Calculated properties

1. beryllium aluminum boride BeAlB2 in R3m: r2SCAN bulk modulus K 131 GPa
2. intermetallic SrCaPt in F-43m: PBE cell volume per atom 31 A^3/atom
3. cesium manganese iron antimonide Cs2Mn3FeSb4 in Cmme: r2SCAN magnetic moment 0.0 μB per atom
4. ScNiB in Cmcm, no spin: r2SCAN formation energy per atom -0.5 eV/atom
5. potassium tantalum sulfide KTaS3 in Cmc21: TASK computed bandgap 0.8 eV
6. Na4GeO4 in P-421c: r2SCAN magnetic moment 0.0 μB per atom
7. Y2SiBr2 in R-3m: r2SCAN+rVV10 mass density 4.26 g cm⁻³, E_hull (compound itself excluded from the hull) -28 meV/atom, energy of cohesion 4.90 eV/atom
8. NaMn2SbTe in P1: r2SCAN+rVV10 magnetic moment 0.0 μB per atom